α-Al2O3 (space group R-3c), Na on Al's site, charge +1, spin 3/2, about C3 symmetry, nucleus: Al with 6 O at 1.85 to 1.97 Å, 2.92 Å from the atom with the most spin, mean of 3 alike by HSE06 (remark: the ground state is unsure; the isotropic part lacks core polarization) => smallest-magnitude principal component of A(²⁷Al) -1.87 MHz, aluminum-27 A-tensor principal value ranked second by magnitude -2.55 MHz, principal ²⁷Al hyperfine coupling of largest magnitude -2.79 MHz